compound; symmetry; system; functional; result
K3BiAs6Se12; P-3, no. 147; -; HSE06; calculated band gap Eg 2.22 eV
Hg2TeS; P4/mmm, no. 123; -; PBEsol; formation energy from the elements 0.00 eV/atom
LiAgSi2; P-6m2, no. 187; -; PBEsol; "density of states within about 0.2 eV of the Fermi energy 0.325 states/eV per atom; ⟨vF⟩ 3.259 10⁵ m/s; elastic stiffness constant C11 6.09 GPa; elastic stiffness constant C12 9.05 GPa; elastic stiffness constant C13 1.47 GPa; elastic stiffness constant C33 220.5 GPa"
K2TaNbO6; P4/mmm, no. 123; -; evGW0@r2SCAN; calculated Eg^dir 3.382 eV
Ge2Bi2S5; P3m1, no. 156; P3m1 configuration, 21% heteroatomic pairs; r2SCAN+rVV10; calculated band gap Eg 0.00 eV
C6H12N2PdS4; P-1, no. 2; (100) biaxial strain, ε∥ = -3%, ε⊥ = 0; DSH; calculated Eg^dir 4.877 eV
MnCuCoAl; F-43m; -; PBEsol; bulk modulus B 164 GPa
Pt2Cu3Ag2; R3m; -; r2SCAN; cell volume per atom 14.4 Å³/atom